First-principles data

interstitial Si atom in the vicinity of the SiO₂/Si₃N₄ interface, 1.8 Å into the amorphous SiO2 from interface 1, bonded to 1 N + 2 O + 1 Si at charge +2, bonded to 2 O + 2 Si at charge 0 by r²SCAN (remark: one site in one model; includes a wider rearrangement of the stack; the defect moves or rebonds away from this site; not converged with the cell's size; the same calculation in HSE06 missed its lab check) → thermodynamic charge-state transition energy (+2/0) measured from the valence band top of amorphous Si₃N₄ 1.02 eV